Simulation summary

The Nb–vacancy complex (Nb_Sn–V_Sn) in rutile SnO₂ (charge -2, spin 1/2, about C1 symmetry, nucleus: Sn with 6 O at 2.02 to 2.07 Å, 2.06 Å from the atom with the most spin) was studied in r2SCAN on HSE06 geometries, where its site spin magnetisation (Voronoi-cell integration) equals -0.007 electrons.
Within PBEsol on HSE06 geometries, the W–vacancy complex (W_Hf–V_O) in ordered Hf₀.₅Zr₀.₅O₂ (Pc) (polar orthorhombic phase, Hf and Zr in alternate (001) planes, charge -1, spin 1/2, on the O site with 1 Hf and 2 Zr at a mean 2.11 Å, about C1 symmetry, nucleus: Zr with 7 O at 2.03 to 2.32 Å, 3.44 Å from the atom with the most spin) (remark: this charge is never the stable one; the ground state is unsure) is found to have a site spin magnetisation (Voronoi-cell integration) of 0.013 electrons.
Within DD-PBE0 on HSE06 geometries, the Ba–Ti complex (Ba_Hf–Ti_Hf) in baddeleyite-type HfO₂ (charge -3, spin 1/2, about C1 symmetry, nucleus: Hf with 7 O at 2.06 to 2.21 Å, 3.2 Å from the atom with the most spin) is found to have a site spin magnetisation (Voronoi-cell integration) of 0.001 electrons.
Within DD-PBE0 on HSE06 geometries, As on Ge's site next to a vacancy of Ge in diamond-cubic Ge (Fd-3m) (at the measured lattice, charge -2, spin 1/2, about Cs symmetry, nucleus: Ge with 4 Ge at 2.45 to 2.46 Å, 4.28 Å from the atom with the most spin, mean of 2 alike) (remark: probably depends on the cell's size; sensitive to the k-mesh) is found to have a site spin magnetisation (Voronoi-cell integration) of 0.019 electrons.
Within r2SCAN on HSE06 geometries, a substitutional Re impurity at the Ti site in antiferrodistortive SrTiO₃ (charge 0, spin 3/2, about C4h symmetry, nucleus: Re with 6 O at 1.99 Å, part of the defect and with the most spin) (remark: some of the distortion may be the host's own) is found to have a site spin magnetisation (Voronoi-cell integration) of 1.758 electrons.
The Hf–N complex (Hf_Al–N_O) in alpha-Al₂O₃ (charge +1, spin 1/2, about C1 symmetry, nucleus: Hf with 5 O at 1.97 to 2.14 Å and 1 N at 2.16 Å, part of the defect, 2.16 Å from the atom with the most spin) was studied in PBEsol on HSE06 geometries, where its site spin magnetisation (Voronoi-cell integration) equals 0.014 electrons.
The Ge–Ge complex (Ge_Si–Ge_Si) in β-Si₃N₄ (charge -1, spin 1/2, about C1 symmetry, nucleus: Si with 4 N at 1.66 to 1.74 Å, 3.07 Å from the atom with the most spin) was studied in r2SCAN on HSE06 geometries (remark: this charge is never the stable one), where its site spin magnetisation (Voronoi-cell integration) equals 0.031 electrons.
The Zn–Cr complex (Zn_Si–Crᵢ) in diamond cubic Si (charge 0, spin 2, about Cs symmetry, nucleus: Si with 4 Si at 2.33 to 2.42 Å and 1 Cr at 2.54 Å, 2.54 Å from the atom with the most spin, mean of 2 alike) was studied in PBEsol on HSE06 geometries, where its site spin magnetisation (Voronoi-cell integration) equals 0.099 electrons.
A substitutional Cu impurity at the Y site in cubic Y₂O₃ (Ia3̄) (charge +2, spin 1, on the Y site with 6 O at a mean 2.28 Å, about C1 symmetry, nucleus: Cu with 4 O at 1.85 to 1.90 Å, part of the defect, 3.05 Å from the atom with the most spin) was studied in PBEsol on HSE06 geometries (remark: a lower, rearranged state exists), where its site spin magnetisation (Voronoi-cell integration) equals 0.047 electrons.
A substitutional S impurity at the C site complexed with a substitutional vanadium impurity at the Si site in 4H-SiC (4H polytype, charge +2, spin 1/2, on the quasi-cubic site of C and the quasi-cubic site of Si, about Cs symmetry, nucleus: V with 4 C at 1.88 to 2.33 Å, 1 S at 2.38 Å and 1 Si at 2.61 Å, part of the defect and with the most spin) was studied in r2SCAN on HSE06 geometries, where its site spin magnetisation (Voronoi-cell integration) equals 0.931 electrons.
Within r2SCAN on HSE06 geometries, the Ga–Ga complex (Ga_As–Ga_As) in zinc-blende GaAs (charge -1, spin 1/2, about C1 symmetry, nucleus: As with 4 Ga at 2.45 to 2.49 Å, 4.14 Å from the atom with the most spin) (remark: sensitive to the k-mesh) is found to have a site spin magnetisation (Voronoi-cell integration) of 0.041 electrons.
Within PBEsol on HSE06 geometries, Ca on Zr's site next to F on O's site in monoclinic ZrO2 (P21/c) (charge 0, spin 1/2, on the O site with 3 Zr at a mean 2.09 Å, about C1 symmetry, nucleus: Zr with 7 O at 2.05 to 2.30 Å, 4.03 Å from the atom with the most spin) (remark: this charge is never the stable one) is found to have a site spin magnetisation (Voronoi-cell integration) of 0.008 electrons.
Within DD-PBE0 on HSE06 geometries, the Ge–N complex (Ge_La–N_O) in A-type La₂O₃ (charge +1, spin 1/2, on the O site with 4 La at a mean 2.39 Å, about C1 symmetry, nucleus: La with 6 O at 2.35 to 2.75 Å and 1 N at 2.61 Å, 2.61 Å from the atom with the most spin) (remark: this charge is never the stable one) is found to have a site spin magnetisation (Voronoi-cell integration) of 0.002 electrons.
Within r2SCAN on HSE06 geometries, Pd on Ga's site in β-Ga2O3 (C2/m) (charge 0, spin 1/2, on the Ga site with 6 O at a mean 2.00 Å, about C1 symmetry, nucleus: O with 3 Ga at 1.88 to 2.13 Å and 1 Pd at 2.00 Å, 2.0 Å from the atom with the most spin) is found to have a site spin magnetisation (Voronoi-cell integration) of 0.007 electrons.
Within r2SCAN on HSE06 geometries, a substitutional Pd impurity at the Ga site in cubic GaP (charge 0, spin 3/2, about Td symmetry, nucleus: Ga with 4 P at 2.36 to 2.37 Å, 3.84 Å from the atom with the most spin, mean of 12 alike) (remark: the ground state is unsure) is found to have a site spin magnetisation (Voronoi-cell integration) of 0.019 electrons.
A substitutional Ru impurity at the Ga site in wurtzite GaN (charge 0, spin 1/2, about Cs symmetry, nucleus: Ru with 4 N at 2.00 to 2.04 Å, part of the defect and with the most spin) was studied in r2SCAN on HSE06 geometries, where its site spin magnetisation (Voronoi-cell integration) equals 0.663 electrons.